Formula  Symmetry  System  Method  Remark  Result
cubic W  Im-3m, No. 229  randomly distributed substitutional Ge on W sites, concentration of 3.0 per 100 host sites  LDA on PBEsol geometries  -  DOS at EF 0.45 states/(eV atom)
amorphous Si3N4 with F and NH surface densities of 4.3 and 4.3 nm⁻², respectively  -  etch step (*N)3SiF + CH3F(g) → (*N)2SiF2 + *N(CH3) (CH3F breaking the Si-N back bond), Si site with initial bond lengths Si-F 1.58 Å and Si-N 1.73, 1.77, 1.80 Å, breaking the 1.80 Å bond, 1.16 nm² cell  HSE06-D3(BJ)//r²SCAN+rVV10  one patch of a glass that a learned potential made; one site of one small amorphous model; the surface is metastable, as it has a lower form  computed Eg of the thin slab before reaction, surface states included 4.97 eV; slab valence band maximum (VBM) including surface states, relative to vacuum, before reaction -6.93 eV; E_LUMO (slab, before reaction, vs. vacuum) -1.96 eV
α-cristobalite SiO2(101) at a hydroxyl coverage of 4.9 nm⁻² (one OH per silanol Si)  -  reaction Sn-O-H* + SiH3(NiPr2) → Sn-O-SiH3* + HNiPr2 (next cycle's ligand exchange; following O-H* + SnCl4 → O-SnCl3* + HCl and then O-SnCl3* + H2O → O-SnCl2(OH)* + HCl and then O-SnCl2(OH)* + H2O → O-SnCl(OH)2* + HCl and then O-SnCl(OH)2* + H2O → O-Sn(OH)3* + HCl; the grafted Sn is bonded to one O and one OH of the surface), calculated in a cell of 1.63 square nanometers  RPBE//r²SCAN+rVV10  r2SCAN+rVV10 missed its lab check on barriers; a barrierless path may exist; the starting surface has a lower form  transition-state energy above the adsorbed reactants 0.46 eV; transition-state energy relative to the separated reactants 0.81 eV
4H-SiC(0001), with one OH on each top Si atom  -  ordered monolayer of the aminosilane C15H35NOSi (O-H* + R-SiMe2(NMe2) → O-SiMe2R* + HNMe2, R = 11-hydroxyundecyl), 3.05 molecules per nm², 1 per cell  BEEF-vdW on rev-vdW-DF2 geometries  this kind of calculation missed its lab check; on the hexagonally stacked one of this polytype's two terraces; such changes were mostly too negative; the uncoated slab has two close forms, which differ in work function  ΔΦ (vacuum level shift, no band bending) -0.29 eV
near-interface trivalent silicon (two Si back bonds, one O back bond), HfO2 on Si(001)  -  0.4 Å into the Si from interface 1, the upper (001) face of Si against HfO2, total charge 0, reaction: Si-H + HF → Si-F + H2  HSE06  one path at one site in one model; not checked against measurements  initial-state energy relative to the isolated neutral passivated site and gas-phase HF 0.25 eV; energy of the activated complex (ref. charge-neutral passivated site alone and free HF) 1.02 eV; FS energy vs. lone neutral passivated center and HF(g) -0.75 eV; reaction energy from isolated reactants to isolated products -1.08 eV
diamond-cubic Ge  Fd-3m  Bi on Ge's site next to P on Ge's site, net spin 1 μB at charge +1 and 0 μB at charge 0  r²SCAN  one charge is never the lowest (negative U); it has rearranged away from the named sites; one vibration describes it poorly; from an extrapolated curve; such barriers missed their lab check, and real ones can be far lower  classical barrier for electron capture at charge state +1 (configuration-coordinate diagram) 0.01 eV; Marcus-theory energy barrier to electron capture, initial charge +1 0.00 eV; Marcus barrier for valence-band hole capture by the 0 charge state 0.08 eV
cubic Y2O3  Ia-3  Zr on Y's site next to a vacancy of O, charge 0, spin 1/2, on the Y site with 6 O at a mean 2.28 Å, about C1 symmetry, nucleus: Y with 5 O at 2.26 to 2.32 Å, 3.75 Å from the atom with the most spin  HSE06  -  local spin population from Voronoi analysis 0.152 electrons; atomic s spin population ρs (PAW sphere) 0.013 electrons; l = 1 component of the spin population in the atom's PAW sphere 0.027 electrons; d contribution to the site's PAW-sphere spin magnetisation 0.048 electrons; Nf↑ − Nf↓ in the atom's PAW sphere 0.001 electrons
ZrHfO4  Pc, No. 7  Y-C pair (Y_Zr–C_O), polar orthorhombic phase, Hf and Zr in alternate (001) planes, charge -1, at a 4-fold site of O, C1 symmetry, local vibrational mode: the only one, an asymmetric Hf-C-Zr stretch  PBEsol at r²SCAN's lattice  its lab check passed, but had no case like this  harmonic wavenumber ν̃ 828 cm⁻¹
GaAl3P4  P-43m  interstitial Pd, an ordered alloy  r²SCAN  this charge state isn't settled  Bader charge on Pd for defect charge state q = +2 -0.16 e
beta-Ga2O3  C2/m, No. 12  Hf-Ca pair (Hf_Ga–Ca_Ga), charge +1, spin 1/2, on the Ga site with 6 O at a mean 2.00 Å and the Ga site with 6 O at a mean 2.00 Å, about C1 symmetry, nucleus: Hf with 6 O at 1.96 to 2.16 Å, part of the defect, 5.16 Å from the atom with the most spin  r²SCAN on HSE06 geometries  -  local spin population from Voronoi analysis 0.000 electrons
NbCl5/NbSi2(10-12) (Si termination, N(CH3)2 precoverage 3.3 nm⁻²)  -  1.53 nm² of surface per periodic cell  RPBE//rev-vdW-DF2  the same calculation in rev-vdW-DF2 missed its lab check on clean surfaces; the layer rearranges into a higher form than its reference, and a lower one may exist; it may split as it lands; the search may have missed a lower arrangement of the layer  change in adsorption energy relative to the clean surface (positive = weaker binding) 1.99 eV
added Ge atom in a-Ta2O5  -  in the 0 charge state, mean over the most stable site of each cell  r²SCAN+rVV10 on r²SCAN geometries  not checked against measurements; a learned potential made the glass; the glass settled further in some cells  incorporation energy with respect to bulk Ge 1.80 eV; solution energy relative to a free Ge atom -2.26 eV
amorphous In-Zn oxide (In:Zn = 1:2)  -  In atom (bonded to 5 O; to 4 O without the defect; 3.84 Å from the defect) at an O vacancy (charge +2; the missing O was bonded to 1 In and 3 Zn; nearest metals Zn at 1.6 Å, Zn at 2.2 Å, Zn at 2.2 Å, In at 3.2 Å and In at 3.3 Å)  LAK on r²SCAN geometries  such values missed their lab check, which had only other elements; a learned potential made the glass; includes a lasting rearrangement of the glass  ¹¹⁵In quadrupole coupling C_Q (eQV_zz/h) -205 MHz
amorphous InGaZnO4 with 6.9 OH/nm²  -  band of the symmetric C-H stretch of CH3 bonded to Al (one mode per cell) at the reacting site after the step O-H* + O-AlMe2* → (O)2AlMe* + CH4 (earlier: AlMe3 monomer binds at O-H and loses Me as CH4), cell covering 1.2 square nanometres  PBEsol  not checked against measurements; one small patch, and a learned potential made the glass; another conformer than in r2SCAN+rVV10; the product may have lower forms  IIR per cell (E ⊥ surface) 3.4 km/mol
amorphous In-Ga-Zn oxide (In:Ga:Zn = 1:2:1)  -  O atom (bonded to 2 In and 2 Ga; 3.04 Å from the defect) at an O vacancy holding one H (charge -1; as H on metal; the missing O was bonded to 1 In, 1 Ga and 1 Zn; nearest metals In at 1.6 Å, Zn at 1.9 Å, Ga at 2.1 Å, Ga at 3.1 Å and Ga at 3.3 Å)  r²SCAN  such values missed their lab check; a learned potential made the glass; it may ionize in a larger cell; metals trap two of the electrons, and in HSE06 such forms are almost never as stable as charge +1; includes a lasting rearrangement of the glass  C_Q(¹⁷O) 2.70 MHz; EFG asymmetry parameter η 0.33
antipolar orthorhombic (Pbca) HfO2 with Tm on 12.5% of the cation sites and compensating vacancies on 3.12% of the O sites  -  stress-free, one quasi-random Hf28Tm4O62 cell  r²SCAN+rVV10  -  volume per cation site 33.63 Å^3
Mo(acac)2 + O → Mo(acac) + CH3C(O)2CHC(CH3)O, all adsorbed on Mo(111)  -  acac: acetylacetonate  r²SCAN+rVV10//rev-vdW-DF2  the same calculation in rev-vdW-DF2 missed its lab check  ΔE‡ from the separately adsorbed reactants 1.51 eV
cubic GaP  -  As on the Ga site, total magnetization (μB): 0 for q = 0, 1 for q = -1  HSE06  -  charge-state transition level (-/0) referenced to the VBM 2.14 eV; charge-state transition level (-/0) under the CBM 0.12 eV
m-ZrO2  -  O-Ti pair (O_i–Ti_Zr), charge +1, spin 1/2, about C1 symmetry, nucleus: O with 2 Zr at 2.06 to 2.08 Å and 1 Ti at 2.10 Å, 3.2 Å from the atom with the most spin  r²SCAN on HSE06 geometries  in a test radical the isotropic part was over 25% off the all-electron value  a_iso(¹⁷O) -5.33 MHz; anisotropic ¹⁷O hyperfine coupling constant b (A∥ = a + 2b) -3.37 MHz
amorphous phase of In-Ga-Zn-O with 1:1:2 cation stoichiometry  -  Zn atom (bonded to 4 O and 1 H; to 4 O without the defect; 1.74 Å from the defect) at an O vacancy holding two H (charge +2; as one H on metal and a hydroxyl; the missing O was bonded to 1 In, 1 Ga and 2 Zn; nearest metals Zn at 2.0 Å, Zn at 2.0 Å, In at 2.2 Å, Ga at 2.4 Å and Zn at 3.4 Å)  LAK on r²SCAN geometries  such values missed their lab check; a learned potential made the glass  nuclear quadrupole coupling constant C_Q of ⁶⁷Zn 10.2 MHz
monoclinic β polymorph of Ga2O3 (C2/m) with Ga-site Ta doping (site fraction 8.33%, dopant density 3.2×10²¹/cm³)  -  periodically repeated neutral dopants, site with 6 O neighbors and point symmetry m, r2SCAN lattice constants of the pristine host, no SOC  TASK on r²SCAN geometries  the same calculation in HSE06 missed its lab check; dopant states pin the Fermi level, so the carrier count is an estimate  electron optical effective mass along a from the rigid bands of the pristine host at equal carrier density 0.488 m₀; optical effective mass along b of the undoped host in the rigid-band approximation at the same electron concentration 0.459 m₀; electron optical effective mass perpendicular to both a and b from the rigid bands of the pristine host at equal carrier density 0.455 m₀
m-HfO2  -  F-Ca pair (F_i–Ca_Hf), total magnetic moment 1 μB for q = -2 and 0 μB for q = -3, metastable configuration at q = -2  DD-r²SCAN  one charge is never the lowest (negative U); the host also self-traps holes; such barriers missed their lab check, and real ones can be far lower  Marcus barrier for valence-band hole capture by the -3 charge state 0.07 eV
Hf at the [1-100](11-21) STGB in hcp Ru (tilt axis [1-100], boundary plane (11-21))  -  1 solute atom per 0.84 nm²  r²SCAN  only its sign was checked against measurements; the host has moments that may be an artifact  Δ(2γ_int) per solute atom in the Rice-Wang model, solute in the as-cleaved position (negative = embrittling) -0.61 eV; Δ(2γ_int), solute left at its as-cleaved site -0.12 J/m²
cubic Ni  Fm-3m, No. 225  -  r²SCAN on rescaled PBEsol geometries  not checked against measurements  area-normalized bulk ballistic conductance G_bal/A along [011] at 300 K 1.70 ×10¹⁵ S/m²